Relaxed structures from a DFT study of P (Cmce); black-phosphorus-type structure, axes a < c < b, in tension along [001]

They can include metastable forms, forms that only their symmetry keeps from distorting, and reference structures, such as a clean host or a free molecule. Many lattices were held, and may come from another functional.

The crystal (P), relaxed in r2SCAN+rVV10 with its tensile strain held at 1% and its other strains free:
{"group": "Cmce", "cell": {"a": 3.294, "b": 10.688, "c": 4.508}, "sites": [["P", "8f", 0, 0.0988, 0.0865]]}

The crystal (P), relaxed in r2SCAN+rVV10 with its tensile strain held at 2.5% and its other strains free:
{"group": "Cmce", "cell": {"a": 3.285, "b": 10.7, "c": 4.575}, "sites": [["P", "8f", 0, 0.0982, 0.0885]]}

The crystal (P), relaxed in r2SCAN+rVV10 with its tensile strain held at 5% and its other strains free:
{"group": "Cmce", "cell": {"a": 3.273, "b": 10.717, "c": 4.687}, "sites": [["P", "8f", 0, 0.0974, 0.0919]]}

The crystal (P), relaxed in r2SCAN+rVV10 with its tensile strain held at 7.5% and its other strains free:
{"group": "Cmce", "cell": {"a": 3.263, "b": 10.729, "c": 4.798}, "sites": [["P", "8f", 0, 0.0965, 0.5952]]}

The crystal (P), relaxed in r2SCAN+rVV10 with its tensile strain held at 10% and its other strains free:
{"group": "Cmce", "cell": {"a": 3.256, "b": 10.733, "c": 4.91}, "sites": [["P", "8f", 0, 0.0956, 0.0985]]}

The crystal (P), relaxed in r2SCAN+rVV10 with its tensile strain held at 12.5% and its other strains free:
{"group": "Cmce", "cell": {"a": 3.249, "b": 10.727, "c": 5.021}, "sites": [["P", "8f", 0, 0.0948, 0.1017]]}

The crystal (P), relaxed in r2SCAN+rVV10 with its tensile strain held at 15% and its other strains free:
{"group": "Cmce", "cell": {"a": 3.244, "b": 10.708, "c": 5.133}, "sites": [["P", "8f", 0, 0.0941, 0.1049]]}

The crystal (P), relaxed in r2SCAN+rVV10 with its tensile strain held at 17.5% and its other strains free:
{"group": "Cmce", "cell": {"a": 3.239, "b": 10.672, "c": 5.245}, "sites": [["P", "8f", 0, 0.0934, 0.6078]]}

The crystal (P), relaxed in r2SCAN+rVV10 with its tensile strain held at 20% and its other strains free:
{"group": "Cmce", "cell": {"a": 3.234, "b": 10.604, "c": 5.356}, "sites": [["P", "8f", 0, 0.0931, 0.1108]]}

The crystal (P), relaxed in r2SCAN+rVV10 with its tensile strain held at 22.5% and its other strains free:
{"group": "Cmce", "cell": {"a": 3.231, "b": 10.501, "c": 5.468}, "sites": [["P", "8f", 0, 0.093, 0.1137]]}

The crystal (P), relaxed in r2SCAN+rVV10 with its tensile strain held at 25% and its other strains free:
{"group": "Cmce", "cell": {"a": 3.229, "b": 10.368, "c": 5.579}, "sites": [["P", "8f", 0, 0.0931, 0.6168]]}

The crystal (P), relaxed in r2SCAN+rVV10 with its tensile strain held at 30% and its other strains free:
{"group": "Cmce", "cell": {"a": 3.224, "b": 9.886, "c": 5.803}, "sites": [["P", "8f", 0, 0.0953, 0.8773]]}

The crystal (P), relaxed in r2SCAN+rVV10 with its tensile strain held at 32.5% and its other strains free:
{"group": "Cmce", "cell": {"a": 3.224, "b": 9.585, "c": 5.914}, "sites": [["P", "8f", 0, 0.0969, 0.8744]]}

The crystal (P), relaxed in r2SCAN+rVV10 with its tensile strain held at 27.5% and its other strains free:
{"group": "Cmce", "cell": {"a": 3.226, "b": 10.139, "c": 5.691}, "sites": [["P", "8f", 0, 0.0941, 0.3803]]}

The crystal (P), relaxed in rev-vdW-DF2 with its tensile strain held at 1% and its other strains free:
{"group": "Cmce", "cell": {"a": 3.323, "b": 10.516, "c": 4.399}, "sites": [["P", "8f", 0, 0.1027, 0.0795]]}

The crystal (P), relaxed in rev-vdW-DF2 with its tensile strain held at 2.5% and its other strains free:
{"group": "Cmce", "cell": {"a": 3.312, "b": 10.528, "c": 4.465}, "sites": [["P", "8f", 0, 0.1022, 0.0817]]}

The crystal (P), relaxed in rev-vdW-DF2 with its tensile strain held at 5% and its other strains free:
{"group": "Cmce", "cell": {"a": 3.297, "b": 10.553, "c": 4.573}, "sites": [["P", "8f", 0, 0.1013, 0.0851]]}

The crystal (P), relaxed in rev-vdW-DF2 with its tensile strain held at 7.5% and its other strains free:
{"group": "Cmce", "cell": {"a": 3.286, "b": 10.571, "c": 4.682}, "sites": [["P", "8f", 0, 0.1004, 0.0885]]}

The crystal (P), relaxed in rev-vdW-DF2 with its tensile strain held at 10% and its other strains free:
{"group": "Cmce", "cell": {"a": 3.276, "b": 10.584, "c": 4.791}, "sites": [["P", "8f", 0, 0.0996, 0.5919]]}

The crystal (P), relaxed in rev-vdW-DF2 with its tensile strain held at 12.5% and its other strains free:
{"group": "Cmce", "cell": {"a": 3.268, "b": 10.589, "c": 4.9}, "sites": [["P", "8f", 0, 0.0988, 0.5952]]}

The crystal (P), relaxed in rev-vdW-DF2 with its tensile strain held at 15% and its other strains free:
{"group": "Cmce", "cell": {"a": 3.262, "b": 10.583, "c": 5.009}, "sites": [["P", "8f", 0, 0.098, 0.0985]]}

The crystal (P), relaxed in rev-vdW-DF2 with its tensile strain held at 17.5% and its other strains free:
{"group": "Cmce", "cell": {"a": 3.257, "b": 10.559, "c": 5.118}, "sites": [["P", "8f", 0, 0.0974, 0.1017]]}

The crystal (P), relaxed in rev-vdW-DF2 with its tensile strain held at 20% and its other strains free:
{"group": "Cmce", "cell": {"a": 3.252, "b": 10.514, "c": 5.227}, "sites": [["P", "8f", 0, 0.0969, 0.1048]]}

The crystal (P), relaxed in rev-vdW-DF2 with its tensile strain held at 22.5% and its other strains free:
{"group": "Cmce", "cell": {"a": 3.25, "b": 10.441, "c": 5.336}, "sites": [["P", "8f", 0, 0.0966, 0.1079]]}

The crystal (P), relaxed in rev-vdW-DF2 with its tensile strain held at 25% and its other strains free:
{"group": "Cmce", "cell": {"a": 3.247, "b": 10.326, "c": 5.445}, "sites": [["P", "8f", 0, 0.0967, 0.889]]}

The crystal (P), relaxed in rev-vdW-DF2 with its tensile strain held at 27.5% and its other strains free:
{"group": "Cmce", "cell": {"a": 3.244, "b": 10.163, "c": 5.553}, "sites": [["P", "8f", 0, 0.0972, 0.3861]]}

The crystal (P), relaxed in rev-vdW-DF2 with its tensile strain held at 32.5% and its other strains free:
{"group": "Cmce", "cell": {"a": 3.241, "b": 9.76, "c": 5.771}, "sites": [["P", "8f", 0, 0.0989, 0.8802]]}

The crystal (P), relaxed in rev-vdW-DF2 with its tensile strain held at 35% and its other strains free:
{"group": "Cmce", "cell": {"a": 3.241, "b": 9.424, "c": 5.88}, "sites": [["P", "8f", 0, 0.101, 0.8773]]}

The crystal (P), relaxed in rev-vdW-DF2 with its tensile strain held at 30% and its other strains free:
{"group": "Cmce", "cell": {"a": 3.242, "b": 9.996, "c": 5.662}, "sites": [["P", "8f", 0, 0.0977, 0.8832]]}

The crystal (P), relaxed in optB88-vdW with its tensile strain held at 1% and its other strains free:
{"group": "Cmce", "cell": {"a": 3.331, "b": 10.726, "c": 4.516}, "sites": [["P", "8f", 0, 0.1003, 0.0836]]}

The crystal (P), relaxed in optB88-vdW with its tensile strain held at 2.5% and its other strains free:
{"group": "Cmce", "cell": {"a": 3.322, "b": 10.735, "c": 4.583}, "sites": [["P", "8f", 0, 0.0998, 0.0857]]}

The crystal (P), relaxed in optB88-vdW with its tensile strain held at 5% and its other strains free:
{"group": "Cmce", "cell": {"a": 3.308, "b": 10.751, "c": 4.695}, "sites": [["P", "8f", 0, 0.099, 0.0891]]}

The crystal (P), relaxed in optB88-vdW with its tensile strain held at 7.5% and its other strains free:
{"group": "Cmce", "cell": {"a": 3.297, "b": 10.756, "c": 4.806}, "sites": [["P", "8f", 0, 0.0983, 0.0925]]}

The crystal (P), relaxed in optB88-vdW with its tensile strain held at 10% and its other strains free:
{"group": "Cmce", "cell": {"a": 3.289, "b": 10.751, "c": 4.918}, "sites": [["P", "8f", 0, 0.0976, 0.0958]]}

The crystal (P), relaxed in optB88-vdW with its tensile strain held at 12.5% and its other strains free:
{"group": "Cmce", "cell": {"a": 3.282, "b": 10.733, "c": 5.03}, "sites": [["P", "8f", 0, 0.0969, 0.0991]]}

The crystal (P), relaxed in optB88-vdW with its tensile strain held at 15% and its other strains free:
{"group": "Cmce", "cell": {"a": 3.277, "b": 10.708, "c": 5.142}, "sites": [["P", "8f", 0, 0.0963, 0.6022]]}

The crystal (P), relaxed in optB88-vdW with its tensile strain held at 17.5% and its other strains free:
{"group": "Cmce", "cell": {"a": 3.271, "b": 10.663, "c": 5.254}, "sites": [["P", "8f", 0, 0.0958, 0.1054]]}

The crystal (P), relaxed in optB88-vdW with its tensile strain held at 20% and its other strains free:
{"group": "Cmce", "cell": {"a": 3.268, "b": 10.591, "c": 5.365}, "sites": [["P", "8f", 0, 0.0956, 0.1084]]}

The crystal (P), relaxed in optB88-vdW with its tensile strain held at 22.5% and its other strains free:
{"group": "Cmce", "cell": {"a": 3.264, "b": 10.478, "c": 5.477}, "sites": [["P", "8f", 0, 0.0957, 0.1114]]}

The crystal (P), relaxed in optB88-vdW with its tensile strain held at 25% and its other strains free:
{"group": "Cmce", "cell": {"a": 3.261, "b": 10.321, "c": 5.589}, "sites": [["P", "8f", 0, 0.0962, 0.6146]]}

The crystal (P), relaxed in optB88-vdW with its tensile strain held at 32.5% and its other strains free:
{"group": "Cmce", "cell": {"a": 3.255, "b": 9.675, "c": 5.924}, "sites": [["P", "8f", 0, 0.0992, 0.8764]]}

The crystal (P), relaxed in optB88-vdW with its tensile strain held at 31.25% and its other strains free:
{"group": "Cmce", "cell": {"a": 3.256, "b": 9.829, "c": 5.868}, "sites": [["P", "8f", 0, 0.0983, 0.622]]}

The crystal (P), relaxed in optB88-vdW with its tensile strain held at 30% and its other strains free:
{"group": "Cmce", "cell": {"a": 3.257, "b": 9.935, "c": 5.812}, "sites": [["P", "8f", 0, 0.0978, 0.8795]]}

The crystal (P), relaxed in optB88-vdW with its tensile strain held at 27.5% and its other strains free:
{"group": "Cmce", "cell": {"a": 3.26, "b": 10.136, "c": 5.701}, "sites": [["P", "8f", 0, 0.0968, 0.6176]]}
